Simulation summary

- Ca<sub>4</sub>Sr<sub>3</sub>Ba<sub>4</sub> (C2/m, #12): DFT (r2SCAN) V/N 53.6 Å^3/atom
- HgCeCsTe<sub>3</sub> (Cmcm, #63): r²SCAN+rVV10 shifted to the HSE06 gap n<sub>∞</sub> 2.51, high-frequency relative permittivity 6.31, index of refraction n for 589 nm light 2.75, Δn (long-wavelength limit) 0.180, refractive-index anisotropy at 589 nm 0.262, direct absorption onset at α = 1 μm⁻¹ 2.58 eV
- Ba3Pd2 (R-3c): DFT (r2SCAN) magnetic moment per atom 0.04 μB per atom
- MoRh2Al8 (Immm): DFT (r2SCAN) K<sub>0</sub> 148 GPa
- TaGe<sub>2</sub> (P6<sub>2</sub>22, #180): DFT (r2SCAN) real permittivity ε′ at 633 nm 23, Im(ε) at 633 nm 28
- InBa<sub>6</sub>I<sub>5</sub> (C2/m, #12): r²SCAN+rVV10 ⟨V<sub>Bader</sub>⟩(Ba) 32.5 Å3, ⟨V<sub>Bader</sub>⟩(In) 63.0 Å3, ⟨V<sub>Bader</sub>⟩(I) 52.9 Å3
- C<sub>9</sub>H<sub>7</sub>AgBF<sub>4</sub>N<sub>7</sub> (P2<sub>1</sub>/m, #11): hybrid DFT (HSE06) calculated minimum vertical gap between the valence and conduction bands 3.24 eV, calculated SOC-corrected band gap 3.16 eV
- Y8GaAs3Se4 (R-3m): DFT (r2SCAN) lightness (L*) 56, a* 4, yellowness (b*) -11, CIELAB chroma 11
- CaMgPd4Sn2 (R-3m): DFT (r2SCAN) V/N 18.3 Å^3/atom
- Hf<sub>4</sub>CaN<sub>6</sub> (Cmcm, #63): DFT (r2SCAN) calculated direct gap E<sub>g</sub>,dir with spin-orbit coupling included 1.03 eV
- RhZr<sub>2</sub>Mg (P4mm, #99): DFT (r2SCAN) lightness (L*) 79, a* -3, yellowness (b*) 3, CIELAB chroma 4
- Tl<sub>3</sub>YP<sub>2</sub>O<sub>8</sub> (P-3m1, #164): r²SCAN shifted to the HSE06 gap n<sub>∞</sub> 1.95, high-frequency relative permittivity 3.79, index of refraction n for 589 nm light 1.99, Δn (long-wavelength limit) 0.043, refractive-index anisotropy at 589 nm 0.052, Abbe number (ν<sub>d</sub>) 27